Simulation summary

| crystal | symmetry | case | functional | remark | result |
|---|---|---|---|---|---|
| bare TiN(100) | - | C atom (in CH3O; bonded to 3 H and O) of the adsorbed product of the step MeOH → OMe* + H* (MeOH dissociates at a bond to H), coverage 0.86 per nm² | r2SCAN on r2SCAN+rVV10 geometries | the program warned about the relaxation's electronic state; the product may have lower forms | Bader charge of C (ground state) 0.54 e |
| 4H-SiC | P63mc | F on C's site next to Ga on Si's site, 4H polytype, charge +2, on the Si site with 4 C at 1.89 to 1.90 Å and the C site with 4 Si at 1.89 Å | r²SCAN | - | Bader charge of C (one atom 4.0 Å from the defect's centre) -2.77 e |
| clean monoclinic HfO2(-111) slab | - | C atom (bonded to 3 H and C; 3.8 Å above the adsorbate-free surface's top heavy atom; one of 2 alike) of intact adsorbed SiH3(NiPr2), coverage 0.76 per nm² | r2SCAN on r2SCAN+rVV10 geometries | at best metastable, as a reacted form is lower | Bader charge of C (ground state) 0.03 e; Bader charge of C (with the core hole, counting its charge) -1.10 e; adsorbate's gain of Bader electrons with the core hole (which overstates the charge transfer) 0.14 |
| hydroxylated α-Al2O3(0001), with 15.3 bridging OH per nm² | - | C atom (in a molecule with no bond to the surface; bonded to 2 H, O and C; one of 3 alike) of intact adsorbed (3-aminopropyl)triethoxysilane, coverage 0.73 per nm² | r2SCAN on r2SCAN+rVV10 geometries | - | Bader charge of C (ground state) 0.48 e; Bader charge of C (with the core hole, counting its charge) -0.57 e; adsorbate's gain of Bader electrons with the core hole (which overstates the charge transfer) 0.06; range of the initial-state C 1s shifts over the like atoms (highest less lowest) 0.43 eV |
| bare C54-phase TiSi2(001) | - | C atom (in C6H18HfN3; bonded to 3 H and N; C-N 1.47 Å; one of 5 alike) of reacted HfCp(NMe2)3 (split into C6H18HfN3 (on Si and Ti) and C5H5 (on Ti)), coverage 0.64 per nm² | r2SCAN on r2SCAN+rVV10 geometries | the thin slab distorts; the surface is metastable, as it has a lower form; other products may be lower | Bader charge of C (ground state) 0.31 e; Bader charge of C (with the core hole, counting its charge) -0.83 e; adsorbate's gain of Bader electrons with the core hole (which overstates the charge transfer) 0.57; range of the initial-state C 1s shifts over the like atoms (highest less lowest) 0.27 eV |
| bare (111)-oriented iridium surface | - | C atom (in CH3; bonded to 3 H, and to Ir of the surface) of the adsorbed product of the step AlMe2(OiPr) → AlMe(OiPr)* + Me*, coverage 0.98 per nm² | r2SCAN on r2SCAN+rVV10 geometries | the product may have lower forms | Bader charge of C (ground state) -0.18 e; Bader charge of C (with the core hole, counting its charge) -1.09 e; adsorbate's gain of Bader electrons with the core hole (which overstates the charge transfer) 0.72 |
| bare (110)-oriented tungsten surface | - | C atom (bonded to H and 2 C; one of 2 alike) of intact adsorbed MgCp2, coverage 0.88 per nm² | r2SCAN on r2SCAN+rVV10 geometries | partly dissociated, with a bond stretched by over 18% | Bader charge of C (ground state) -0.04 e; Bader charge of C (with the core hole, counting its charge) -1.22 e; adsorbate's gain of Bader electrons with the core hole (which overstates the charge transfer) 0.79 |
| clean monoclinic ZrO2(-111) slab | - | C atom (bonded to 3 H and N; C-N 1.46 Å) of intact adsorbed Zr(NMe2)4, coverage 0.75 per nm² | r2SCAN on r2SCAN+rVV10 geometries | at best metastable, as a reacted form is lower | Bader charge of C (ground state) 0.30 e; Bader charge of C (with the core hole, counting its charge) -0.78 e; adsorbate's gain of Bader electrons with the core hole (which overstates the charge transfer) 0.17 |
| bare (110)-oriented molybdenum surface | - | C atom (bonded to 3 H and N; C-N 1.45 Å) of intact adsorbed Mo(NMe2)4, coverage 0.89 per nm² | r2SCAN on r2SCAN+rVV10 geometries | partly dissociated, with a bond stretched by over 18%; the hole is probably overscreened in this small cell; a charge-transfer final state, so the main line may lie higher | Bader charge of C (with the core hole, counting its charge) -0.77 e; adsorbate's gain of Bader electrons with the core hole (which overstates the charge transfer) 0.86 |
| OH-terminated α-cristobalite SiO2(101) bearing 4.9 single Si–OH groups per square nanometer | - | C atom (in a molecule with no bond to the surface; bonded to 3 H and Hf; one of 2 alike) of intact adsorbed HfCp2Me2, coverage 0.61 per nm² | r2SCAN on r2SCAN+rVV10 geometries | - | Bader charge of C (ground state) -0.47 e; Bader charge of C (with the core hole, counting its charge) -1.21 e; adsorbate's gain of Bader electrons with the core hole (which overstates the charge transfer) 0.04 |
| bare (0001)-oriented titanium surface | - | C atom (in C2H3O; bonded to O and C, and to 3 Ti of the surface) of reacted acetic acid (split into C2H3O (on Ti) and OH (on Ti)), coverage 0.84 per nm² | r2SCAN on r2SCAN+rVV10 geometries | other products may be lower | Bader charge of C (ground state) -0.33 e; Bader charge of C (with the core hole, counting its charge) -0.79 e; adsorbate's gain of Bader electrons with the core hole (which overstates the charge transfer) 0.78 |
| Si(100)-(2×1):H,OH with one of each on every dimer and all OH along the same edge of the row | - | C atom (in a molecule with no bond to the surface; bonded to 2 H, N and C; one of 3 alike) of intact adsorbed NEt3, coverage 0.85 per nm² | r2SCAN on r2SCAN+rVV10 geometries | the surface is metastable, as it has a lower form | Bader charge of C (ground state) 0.38 e; Bader charge of C (with the core hole, counting its charge) -0.75 e; adsorbate's gain of Bader electrons with the core hole (which overstates the charge transfer) 0.08; range of the initial-state C 1s shifts over the like atoms (highest less lowest) 0.29 eV |